We ran r2SCAN with semicore states on an O atom (bonded to 2 In and 2 Ga at 1.89 to 2.34 Å) in InGaZnO4 (amorphous, low density, 4.75 g/cm³) (no defects, quench #6) (remark: such values missed their lab check; a learned potential made the glass) and found that its ¹⁷O QCC (C_Q) is 1.74 MHz. We ran HSE06 on r2SCAN geometries on an O atom (bonded to 2 In and 2 Zn; 3.16 Å from the defect) at an O vacancy holding one H (charge +1; as H on metal; the missing O was bonded to 4 In; nearest metals In at 1.9 Å, In at 2.2 Å, In at 2.5 Å, Zn at 2.9 Å and In at 2.9 Å) in amorphous In-Zn oxide (In:Zn = 1:2) (remark: such values missed their lab check; a learned potential made the glass) and found that its ¹⁷O QCC (C_Q) is 2.88 MHz. We ran HSE06 on r2SCAN geometries on an O atom (bonded to 1 In, 1 Ga and 1 Zn; to 2 In, 1 Ga and 1 Zn without the defect; 2.32 Å from the defect) at an O vacancy (charge 0; the missing O was bonded to 1 In and 2 Ga; nearest metals Ga at 1.2 Å, In at 1.9 Å, Ga at 2.1 Å, Ga at 3.3 Å and Zn at 3.4 Å) in amorphous oxide with a metal composition of In:Ga:Zn = 2:1:2 (remark: such values missed their lab check; a learned potential made the glass; it may ionize in a larger cell; the sign means little, as η is near 1) and found that its ¹⁷O QCC (C_Q) is -4.58 MHz. When an O atom (bonded to 3 In and 1 Zn; 1.89 Å from the defect) at interstitial H (charge -1; as a hydroxyl; nearest metals Zn at 2.3 Å, Ga at 2.4 Å, In at 2.6 Å, In at 2.6 Å and In at 2.9 Å) in amorphous In-Ga-Zn oxide (In:Ga:Zn = 10:1:1) is calculated with HSE06 on r2SCAN geometries (remark: such values missed their lab check; a learned potential made the glass; it may ionize in a larger cell; metals trap two of the electrons, and in HSE06 such forms are almost never as stable as charge +1; includes a lasting rearrangement of the glass), the ¹⁷O QCC (C_Q) is 1.67 MHz.